## bare AlN(10-10), surface N atom (bonded to 3 Al, and to W of the adsorbate; 0.1 Å above the adsorbate-free surface's top heavy atom; one of 2 alike) beside reacted W(NtBu)2(NMe2)2 (split into C10H24N3W (on Al and N) and C2H6N (on Al)), coverage 0.59 per nm²
r2SCAN+rVV10 results
remark: other products may be lower
minimum bond distance r_min(N–Al): 1.89 Å
longest N-Al bond distance: 1.97 Å
substrate–adsorbate bond distance d(N–W): 2.13 Å